Calculated properties

- gallium(II) sulfide, atomically thin sheet, +0.5% uniaxial strain in its plane, at right angles to a shortest lattice vector: PBE CBM depth below vacuum 3.97 eV
- Zr3CN (R3c, No. 161), +3.6% biaxial strain in the (0001) plane, other dimensions held: PBE average distance from each atom to its closest neighbor 2.339 Å, distance from zirconium to the closest atom in its first coordination shell 2.332 Å, longest Zr bond length in the first coordination shell 2.390 Å